DFT results

Crystal  Symmetry  Case  Functional  Remark  net magnetic moment of the simulation cell (spin only) [μ_B]  max. atomic spin moment m_s [μ_B]
ilmenite NiTiO₃  -  substitutional Ir impurity at the Ni site, sublattice concentration 1/8  PBEsol  -  13  1.424
orthorhombic BaSi2  Pnma  Na substituting for Si (site 2 of 3), 1 in 16  LDA  doubtful: the moment doesn't fit the electron count, so bands are partly filled on this k-mesh  0.699  0.061